First-principles data

TiSiO4 [C2], +1% biaxial strain in the (100) plane by MACE-MPA-0 (machine-learned potential) -> cell volume per atom 19 Å³/atom
ordered AlAs0.25Sb0.75 [Cm, No. 8] by DFT-PBE -> cell volume per atom 29 Å³/atom
Sn2CGe [P-4m2, No. 115] by PET-OMAD-S (machine-learned potential) -> lowest optical-branch frequency at the BZ center (negative for an imaginary mode) 80.01 1/cm
NbVO5 [Cm, No. 8] by DFT-r2SCAN -> directionally averaged hole effective mass (harmonic mean) 2.154 m_0
B2Al2N3P [Pm, No. 6] by MACE-MPA-0 (machine-learned potential) -> formation enthalpy -0.8 eV/atom
PbSi4Ge5 [R3m, No. 160] by DFT (LDA) -> formation enthalpy 0.1 eV/atom
rutile tin dioxide, uniaxial [001] strain of -0.75% by GLLB-SC -> calculated electronic band gap 2.7 eV; vs measured: unstrained SnO2 (P42/mnm): band gap 3.5 eV (approximate)
pyrochlore Lu2Ti2O7 [Fd-3m], at 2 GPa by vdW-DF2 -> electron effective mass 1.08 m_0